Computed values

Compound	Space group	Case	Method	Density of electronic states g(E) within roughly 0.2 eV on either side of the Fermi level [states/eV per atom]
Zr8Au	I4/mmm, no. 139	(101) facet, 11.6 Å thick	HSE06 hybrid DFT	0.918